crystal; system; method; remark; proportion of the ionic dielectric response along c arising from the soft phonon
perovskite-type BaTiO3 in which yttrium replaces 1 of the titanium atoms and fluorine replaces 1 of the oxygen atoms in 8 formula units; most favorable arrangement found, cell and ions relaxed, space group P1, referred to pseudo-cubic axes a ≤ b ≤ c; r2SCAN+rVV10; "this method missed its lab check; the cell is polar, so this may be a frozen ferroelectric's response"; 0.24
anatase TiO2:Lu,H (1 Lu replacing Ti, 1 interstitial H, 8-formula-unit cell); lowest-energy arrangement identified, unstressed, Cm, a ≤ b in the ideal anatase setting; DFT-LDA; the same calculation in r2SCAN+rVV10 missed its lab check; 0.10